DFT results

formula	symmetry	case	method	remark	result	measured
TaGaSeCl4	C2	-3% uniaxial strain along [100], other dimensions held	rVV10	without LO-TO splitting	maximum zone-center phonon frequency (no LO-TO splitting) 350 cm⁻¹	-
Cu2GeS3	Imm2	-	r²SCAN	-	calculated density 4.474 g/cc; mean NN distance 2.247 Å; lattice constant a 3.750 Å; lattice parameter b 11.10 Å; c lattice constant 5.275 Å; mean bond length between the S site and its 4 nearest neighbours 2.283 Å	Cu2GeS3 (low-temperature): density = 4.46 g/cm³
ScCuSn	P63mc	-	GGA-PBEsol	-	density of states N(E) averaged over approximately E_F ± 0.2 eV 0.201 states/eV per atom	-
Mg5TiAl2	C222	-	optB86b-vdW	-	density of states N(E) averaged over approximately E_F ± 0.2 eV 0.716 states/eV per atom; spin polarization near E_F 13.02 %; largest local magnetic moment (spin contribution) 0.687 μB	-